DFT results

| compound | symmetry | system | functional | remark | result | expt. |
|---|---|---|---|---|---|---|
| Ga4AlP3As2 | Imm2 | - | GFN1-xTB (tight binding) | - | volume 22.7 Å³ per atom | - |
| tetragonal CaTiO3 | I4/mcm | +0.75% uniaxial strain along [110] | r²SCAN+D3(BJ) | doubtful | hole effective mass (harmonic mean over directions) 1.944 mₑ | - |
| C10H10FeN4O10 | P-1 | at 4.5 GPa | rev-vdW-DF2+SOC | doubtful: the cells may be in different spin or electronic states, so their differences needn't come from the stated change | largest on-site spin moment 3.598 μB | - |
| AgCu2SbTe4 | I-42m | - | HSE | doubtful | calculated minimum direct band gap 0.366 eV | - |
| hematite (Fe2O3) | - | - | r²SCAN | - | lattice parameter a 5.093 Å; c lattice constant 13.77 Å; density 5.143 g/cm3; average nearest-neighbor distance ⟨dNN⟩ 1.966 Å; shortest O–neighbor distance in the first coordination shell 1.966 Å; d_max from O to its first coordination shell 2.124 Å | a = 5.035, c = 13.824 Å (hematite, powder XRD Rietveld), density 5200 kg/m³ (hematite, 293 K) |
| CH7P7O4 | Pc | - | rVV10 | doubtful | hole effective mass (harmonic mean over directions) 1.183 mₑ | - |
| Li2BeSiTe4 | P1 | +4.5% biaxial strain in the (001) plane | r²SCAN | doubtful | me* 0.53 mₑ | - |
| In4GeSb2Se | I-42m | - | PBE0 | - | calculated energy gap 0.76 eV | - |